Computed values

a-InGaZnO4 model prepared by cooling at 3 K/ps, O atom (neighbours Ga at 1.83 Å (which has 4 O), Ga at 1.84 Å (4 O), In at 2.25 Å (6 O); 2.84 Å from the defect) at interstitial H (charge -1; as H on metal; nearest metals In at 1.7 Å, Zn at 2.5 Å, Ga at 2.7 Å, Ga at 2.7 Å and Ga at 3.6 Å); r2SCAN meta-GGA (remark: such values missed their lab check; a learned potential made the glass; usually not the lowest form at this charge; includes a lasting rearrangement of the glass); ¹⁷O quadrupolar coupling constant C_Q: 5.05 MHz; asymmetry η_Q of the quadrupole coupling tensor: 0.48